compound & symmetry & method & remark & result \\
\hline
ScBiSe₃ & P2₁/m, no. 11 & r2SCAN with spin–orbit coupling & The undoped crystal's own electrons and holes change the coefficient by 10 μV/K or more up to 10¹⁸ per cm³ at 600 K and up to 10¹⁹ at 900 K, and the second set's often at heavier doping and lower temperature too. Those values hang on the gap, and on giving electrons and holes the same relaxation time. r2SCAN usually makes a gap too narrow. HSE06 gives these bands a gap of 0.84 eV & Seebeck coefficient S of the undoped material at 300 K along the principal axis of lowest conductivity 405 μV K⁻¹; Seebeck coefficient S of the undoped material at 600 K along the principal axis of lowest conductivity 309 μV K⁻¹; Seebeck coefficient S of the undoped material at 900 K along the principal axis of lowest conductivity 306 μV K⁻¹ \\
DyNa₃Cl₆ & P2₁/c, no. 14 & r2SCAN+rVV10 & - & root-mean-square displacement of Na along one axis at 0 K 0.081 Å; root-mean-square displacement of Dy along one axis at 0 K 0.040 Å; root-mean-square displacement of Cl along one axis at 0 K 0.067 Å \\
Nd₄S₃Br₆ & C2/c, no. 15 & r2SCAN and r2SCAN+rVV10 & - & static dielectric constant 17.0 \\
MgGeSe3 & P21/m & r2SCAN+rVV10 and r2SCAN & - & ν of the strongest IR band 290 cm-1; IIR of the strongest band 276 km/mol; total IR intensity 1302 km/mol; highest LO frequency of the IR-active modes 343 cm-1 \\